Formula & Space group & experiment & Functional & Result \\
\hline
tetragonal barium titanate (110)/bismuth selenide (0001) & - & - & r2SCAN+rVV10 & interface separation energy 0.298 J/m²; shortest interatomic distance across the interface 2.76 Å; interfacial dipole -0.0914 eV \\
CaO2H2(0001)/scandium chloride (0001) & - & - & r2SCAN+rVV10 & interface separation energy 0.213 J/m²; shortest interatomic distance across the interface 2.80 Å; interfacial dipole -0.0691 eV \\
tungsten diselenide (0001)/Bi2Te2S(0001) & - & - & r2SCAN+rVV10 & interface separation energy 0.274 J/m²; shortest interatomic distance across the interface 3.67 Å; interfacial dipole 0.00695 eV \\
orthorhombic MgSiN2 & Pna21 & band gap = 5.6 eV (X-ray emission and absorption) & HSE06 & calculated band-gap energy 5.6 eV \\